Simulation summary

Ru₂GeAs (Pmc2₁, #26); r2SCAN; Vzz at the Ge nucleus -10.3 ×10²¹ V/m²; (Vxx − Vyy)/Vzz at the Ge site 0.30; Ge NQCC (absolute value) 48.7 MHz; highest-frequency Ge NQR line 8.05 MHz; Vzz at the As nucleus -11.2 ×10²¹ V/m²; (Vxx − Vyy)/Vzz at the As site 0.54
Rb₅AsSe₄Cl₂ (Amm2, #38); r2SCAN+rVV10; Vzz at the As nucleus 2.60 ×10²¹ V/m²; (Vxx − Vyy)/Vzz at the As site 0.62; As NQCC (absolute value) 19.6 MHz; highest-frequency As NQR line 10.4 MHz; Vzz at the Cl nucleus -1.48 ×10²¹ V/m²; (Vxx − Vyy)/Vzz at the Cl site 0.57